## hexagonal magnesium yttrium palladium silicide Mg₃Y₃PdSi₂ (space group P6̄2m)
DFT-HSE06 results
computed bandgap: 0.00 eV

## CuAu-type In₀.₅Ga₀.₅P
DFT-HSE06 results
computed bandgap: 1.78 eV
experiment: In0.5Ga0.5P (phase not stated): band gap 1.8 eV

## monoclinic potassium actinium scandium selenide K₂AcScSe₄ (space group P2/m)
DFT-HSE06 results
computed bandgap: 2.65 eV

## tetragonal yttrium palladium germanide YPd₅Ge (space group P4/mmm)
r2SCAN+rVV10 results
computed bandgap: 0.00 eV

## Ga2Se2Te (space group I41md), -1.5% biaxial strain in the (110) plane
r2SCANh results
computed bandgap: 2.61 eV

## triclinic MgZnSi₂Sb₃P (space group P1), +0.8% uniaxial strain along [001]
DD-r2SCANH results
computed bandgap: 1.29 eV

## hexagonal barium oxide BaO (space group P6₃/mmc)
DFT-r2SCAN results
computed bandgap: 2.53 eV
experiment: BaO (Fm-3m): band gap 4.2 eV (single crystal)

## orthorhombic Ga₃PAsSb (space group Imm2)
sX-LDA results
computed bandgap: 0.70 eV

## orthorhombic Ti-Cd-Cu compound Ti₆Cd₂Cu (space group Fmmm), +2.25% uniaxial strain along [010], other dimensions held
HISS results
computed bandgap: 0.00 eV

## monoclinic ordered SiSe₀.₅S₁.₅ (space group C2)
RS-DDH results
computed bandgap: 4.15 eV

## tetragonal iron zinc silicide Fe₆ZnSi (space group P4/mmm), on the lattice of Fe6SnSi
PBEsol+SOC results
computed bandgap: 0.00 eV

## aluminum antimonide AlSb, -1.5% biaxial strain in the (110) plane
DFT-r2SCAN results
computed bandgap: 1.27 eV
experiment: unstrained AlSb (F-43m): band gap 1.6 eV (300 K)

## rhombohedral magnesium gallium bismuth oxide Mg₂GaBiO₆ (space group R3), -4.5% biaxial strain in the (10-10) plane, other dimensions held
QSGW results
computed bandgap: 4.53 eV

## trigonal Pd-Au-Ag-In compound PdAuAgIn₂ (space group P3m1)
DFT-HSE06 results
computed bandgap: 0.00 eV

## TiS3 (space group Cmcm)
rev-vdW-DF2 results
computed bandgap: 0.21 eV
experiment: TiS3 (P21/m): band gap 1.3 eV

## cubic LiZnSb
HSE06@PBE results
computed bandgap: 1.39 eV

## trigonal B₃PAsSb (space group P3m1)
DFT-r2SCAN results
computed bandgap: 0.65 eV

## CsRbCdMg2O4 (space group Cm)
DD-RSH-CAM results
computed bandgap: 4.60 eV

## cubic Mn-Co-Al compound MnCo₂Al (space group Fm3̄m), -0.8% biaxial strain in the (001) plane
HSE12s results
computed bandgap: 0.00 eV

## monoclinic Sn₂Ge₂SeS₂Te (space group Pm)
DFT (LDA) results
computed bandgap: 0.42 eV

## monoclinic Ba₂SnGeO₆ (space group P2₁)
DD-PBE0 results
computed bandgap: 5.63 eV

## sphalerite-type CdSe, -1.5% uniaxial strain along [111]
DFT-r2SCAN results
computed bandgap: 0.98 eV
experiment: unstrained CdSe (zincblende, F-43m): band gap 1.7 eV (300 K)

## rhombohedral sodium indium rhodium chloride Na₂InRhCl₆ (space group R3)
PBEsol+SOC results
computed bandgap: 1.14 eV

## Sc3AlN4 (space group R-3m), -1% biaxial strain in the (0001) plane
DFT-r2SCAN results
computed bandgap: 0.63 eV